TiMo2 in P4/nmm | OFR2 | density of states within about 0.2 eV of the Fermi energy: 1.011 states/eV per atom